Ca3SiTe in P-6m2
functional: PET-OMat-S (machine-learned potential)
isotropic shear modulus μ (Hill approximation): 13.77 GPa
VRH Young's modulus: 36.47 GPa
VRH Poisson's ratio: 0.324
longitudinal sound speed in the polycrystalline material: 4.195 km/s
transverse sound velocity vt of the polycrystalline aggregate: 2.141 km/s
ΘD (elastic): 228.6 K